L12 FeNi3 (Pm-3m); WC; density of states within about 0.2 eV of the Fermi level: 0.692 states/eV per atom; mean Fermi velocity: 3.415 10⁵ m/s; spin polarisation near the Fermi level: -58.92 %; largest spin moment on one atom: 2.901 μB [experimental value: ordered moment 2.99 μB (Cu3Au type, for Fe, ordered state)]